| Crystal | Symmetry | Method | Result | measured |
|---|---|---|---|---|
| Ag₂SnTe₃ | Imm2 | HSE06 | calculated E_gap 0.07 eV | Ag2SnTe3 (phase not stated): band gap 0.08 eV (thermal gap, transport) |
| Ag₂FeSnSe₄ | I-42m | r2SCAN | E_form -0.31 eV atom⁻¹ | Ag2FeSnSe4 (phase not stated): formation enthalpy -252.4 kJ/mol (298 K, EMF of galvanic cells) |
| delafossite CuTaN₂ | - | r2SCAN | E_form -0.70 eV atom⁻¹ | - |
| ScCoSi2 | Cmcm | r2SCAN | shear elastic modulus 98 GPa; Young's modulus 242 GPa | - |